Simulation summary

* tetragonal Ba2SrIn (P4/mmm), Sn incorporated on the In sublattice (Sn_In), 10% Sn: r2SCAN+SOC density of states within about 0.4 eV of the Fermi level 0.997 states/eV per atom
* Cu3Au-type TiIr3, In incorporated on the Ti sublattice (In_Ti), 1 in 8: PBEsol+DMFT largest lasting moment of a d shell in the paramagnet 0.064 μB, largest instantaneous moment of a d shell 1.567 μB
* orthorhombic CdZn3Se2Te2 (Amm2), Sb incorporated on the Te sublattice (Sb_Te) (next to 2 Cd and 2 Zn), 1 in 8: r2SCAN+D3(BJ) (remark: doubtful: it includes the strain energy of another functional's geometry) substitution energy 1.65 eV
* monoclinic Cd2HgSeTe2 (Cm), neutral Cd-on-Hg antisite defect (Cd_Hg), 36-atom cell, from the pure elements: PET-OMAD-S (machine-learned potential) defect formation energy -0.56 eV
* tetragonal Nb6WRh (I4/mmm), Pt incorporated on the Rh sublattice (Pt_Rh), 1 in 4: DFT-PBEsol density of states within about 0.4 eV of the Fermi level 0.789 states/eV per atom
* (11-20)-oriented hexagonal CoPd surface (P-6m2), 4.0 Å film: DFT-r2SCAN surface energy 1.95 J/m²
* (001)-oriented CrB-type MnB surface, 17.6 Å film: HSEsol net moment 1.33 μB per atom
* orthorhombic NbSi2C3 (Imm2): DFT-r2SCAN density of states within about 0.2 eV of the Fermi level 0.386 states/eV per atom